Simulation summary

(0001)-oriented wurtzite Al0.86B0.14N between short-circuited (110)-oriented MoSi2 electrodes, 8 cation planes thick, ordered alloy with zigzag chains of the rarer cation, tetragonal MoSi2 strained to fit the film, abrupt single-domain model by LDA on r²SCAN+rVV10 geometries (remark: the same calculation in r2SCAN+rVV10 missed its lab check; an electrode reconstructed; includes any change in the interface's bonding) => change in the electron barrier on polarization switching (pointing away from the electrode minus toward it) 0.35 eV
MFM capacitor at V = 0 (film: Pca21 Hf0.5Zr0.5O2 (001), both electrodes: TiN (111) with Ti termination), 8 cation planes thick, ordered alloy, rock-salt TiN strained to fit the film, abrupt single-domain model, polarization counted from cubic fluorite, with 1/2 O added and 1/2 H added for each outermost cation at its top interface, at the top electrode by spin-polarized r²SCAN+rVV10 on geometries relaxed without spin (remark: the same calculation in r2SCAN+rVV10 missed its lab check; includes any change in the interface's bonding) => change in the electron barrier on polarization switching (pointing away from the electrode minus toward it) -0.26 eV
short-circuited LaNiO3(001)/wurtzite GaN(0001)/LaNiO3(001) capacitor with LaO-terminated electrodes, 8 cation planes, cubic perovskite LaNiO3 electrodes strained to the film, single domain by r²SCAN+rVV10 (remark: this method missed its lab check; an electrode reconstructed; an interface reacted; includes any change in the interface's bonding) => change in the electron barrier on polarization switching (pointing away from the electrode minus toward it) 0.92 eV, effective screening length 0.032 Å
T-phase (P4mm) PbTiO3 (001) layer between two grounded Pt (001) contacts, 17 cation planes thick, ending in PbO, fcc Pt strained to fit the film, abrupt single-domain model, with Ba in place of all the outermost cations at its top interface, at the bottom electrode by LDA on r²SCAN+rVV10 geometries (remark: the same calculation in r2SCAN+rVV10 missed its lab check; carriers spilled into the film in r2SCAN+rVV10, so barriers and fields reflect a pinned band edge, not the interface; includes any change in the interface's bonding) => change in the electron barrier on polarization switching (pointing away from the electrode minus toward it) 0.25 eV
Al/o-ZrO2/Al stack in short circuit ((001)-oriented Pca2_1 film, (111)-oriented metal), sharp-interface monodomain model, 8 cation planes, fcc Al strained to the film's in-plane cell, cubic fluorite reference for P by PBEsol with a finer k-mesh on r²SCAN+rVV10 geometries (remark: the same calculation in r2SCAN+rVV10 missed its lab check; the electrode is strained by up to 6.5%; includes any change in the interface's bonding) => change in the electron barrier on polarization switching (pointing away from the electrode minus toward it) -0.21 eV
a shorted capacitor of polar (Pca21) HfO2 (001) between Ti-ended TiN(111) electrodes, 8 cation planes thick, rock-salt TiN strained to fit the film, abrupt single-domain model, polarization counted from cubic fluorite, with 1/2 O added and 1/2 H added for each outermost cation at its top interface, at the bottom electrode by RPBE on r²SCAN+rVV10 geometries (remark: the same calculation in r2SCAN+rVV10 missed its lab check; includes any change in the interface's bonding) => change in the electron barrier on polarization switching (pointing away from the electrode minus toward it) -0.16 eV
Ru/o-ZrO2/Ru stack in short circuit ((111)-oriented Pca2_1 film, (0001)-oriented metal), 6 cation planes thick, hcp Ru strained to fit the film, abrupt single-domain model, polarization counted from cubic fluorite, with 1/2 H added for each outermost cation at its top interface, at the top electrode by r²SCAN+rVV10 (remark: this method missed its lab check; includes any change in the interface's bonding) => change in the electron barrier on polarization switching (pointing away from the electrode minus toward it) 0.00 eV, effective screening length 0.000 Å
CoSi2(001)/Pca2_1-Hf0.5Zr0.5O2(001)/CoSi2(001) junction in short circuit with Si termination of both electrodes, 8 cation planes thick, ordered alloy, fluorite-type CoSi2 strained to fit the film, abrupt single-domain model, polarization counted from cubic fluorite, with 1/2 N added for each outermost cation at its top interface, at the bottom electrode by LDA on r²SCAN+rVV10 geometries (remark: the same calculation in r2SCAN+rVV10 missed its lab check; the electrode is strained by up to 5.1%; includes any change in the interface's bonding) => change in the electron barrier on polarization switching (pointing away from the electrode minus toward it) -0.09 eV
PbZr0.5Ti0.5O3(001) thin-film capacitor (polar tetragonal P4mm phase) with Co-terminated CoAl(001) electrodes at zero bias (short circuit), 16 cation planes thick, ending in (Zr,Ti)O2 below and PbO above, ordered alloy, CsCl-type CoAl strained to fit the film, abrupt single-domain model, at the top electrode by r²SCAN+rVV10 (remark: this method missed its lab check; sensitive to spin; a band edge is near the Fermi level in r2SCAN+rVV10, so carriers may spill into the film; includes any change in the interface's bonding) => change in the electron barrier on polarization switching (pointing away from the electrode minus toward it) 1.08 eV, effective screening length 0.065 Å
a shorted capacitor of wurtzite AlN (0001) between Pt(111) electrodes, 8 cation planes thick, fcc Pt strained to fit the film, single domain, with 1/3 O added for each outermost cation at its top interface, at the bottom electrode by LDA on r²SCAN+rVV10 geometries (remark: the same calculation in r2SCAN+rVV10 missed its lab check; an electrode reconstructed; an interface reacted; includes any change in the interface's bonding) => change in the electron barrier on polarization switching (pointing away from the electrode minus toward it) 0.02 eV
MFM capacitor at V = 0 (film: Pca21 ZrO2 (001), both electrodes: TiN (111) with Ti termination), 8 cation planes thick, rock-salt TiN strained to fit the film, abrupt single-domain model, polarization counted from cubic fluorite, with 1 O removed for each outermost cation at its top interface, at the bottom electrode by TASK on r²SCAN+rVV10 geometries (remark: the same calculation in r2SCAN+rVV10 missed its lab check; a band edge is near the Fermi level in r2SCAN+rVV10, so carriers may spill into the film; electrons in the film probably pin an interface's barrier; includes any change in the interface's bonding) => change in the electron barrier on polarization switching (pointing away from the electrode minus toward it) 0.75 eV
MFM capacitor at V = 0 (film: Pca21 Hf0.5Zr0.5O2 (001), both electrodes: IrO2 (100) with O termination), 8 cation planes thick, ordered alloy, rutile IrO2 strained to fit the film, abrupt single-domain model, polarization counted from cubic fluorite, with 1 O added for each outermost cation at its top interface, at the top electrode by TASK on r²SCAN+rVV10 geometries (remark: the same calculation in r2SCAN+rVV10 missed its lab check; carriers spilled into the film in r2SCAN+rVV10, so barriers and fields reflect a pinned band edge, not the interface; includes any change in the interface's bonding) => change in the electron barrier on polarization switching (pointing away from the electrode minus toward it) -1.35 eV
Mo/o-Hf0.5Zr0.5O2/Mo stack in short circuit ((001)-oriented Pca2_1 film, (110)-oriented metal), 8 cation planes thick, ordered alloy, bcc Mo strained to fit the film, abrupt single-domain model, polarization counted from cubic fluorite, with 1/2 O removed and 1/2 F added for each outermost cation at its top interface, at the top electrode by r²SCAN+rVV10 (remark: this method missed its lab check; includes any change in the interface's bonding) => change in the electron barrier on polarization switching (pointing away from the electrode minus toward it) -0.14 eV, effective screening length -0.011 Å
T-phase (P4mm) PbTiO3 (001) layer between two grounded Al (001) contacts, 16 cation planes thick, ending in TiO2 below and PbO above, fcc Al strained to fit the film, abrupt single-domain model, at the bottom electrode by LDA on r²SCAN+rVV10 geometries (remark: the same calculation in r2SCAN+rVV10 missed its lab check; carriers spilled into the film in r2SCAN+rVV10, so barriers and fields reflect a pinned band edge, not the interface; an electrode reconstructed; sensitive to the k-mesh; includes any change in the interface's bonding) => change in the electron barrier on polarization switching (pointing away from the electrode minus toward it) 0.36 eV
a shorted capacitor of polar (Pca21) Hf0.5Zr0.5O2 (111) between Pt(111) electrodes, 6 cation planes thick, ordered alloy, fcc Pt strained to fit the film, abrupt single-domain model, polarization counted from cubic fluorite, with 1/2 O added and 1/2 H added for each outermost cation at its top interface, at the top electrode by TASK on r²SCAN+rVV10 geometries (remark: the same calculation in r2SCAN+rVV10 missed its lab check; an electrode reconstructed; includes any change in the interface's bonding) => change in the electron barrier on polarization switching (pointing away from the electrode minus toward it) 0.22 eV
a shorted capacitor of wurtzite ZnO (0001) between Ni(111) electrodes, 8 cation planes thick, fcc Ni strained to fit the film, abrupt single-domain model by r²SCAN+rVV10 (remark: this method missed its lab check; a band edge is near the Fermi level in r2SCAN+rVV10, so carriers may spill into the film; includes any change in the interface's bonding) => change in the electron barrier on polarization switching (pointing away from the electrode minus toward it) -0.85 eV, effective screening length -0.042 Å